Calculated properties

CrRuRh4 (space group C2/m)
functional: HSE06 hybrid DFT
calculated bandgap: 0.00 eV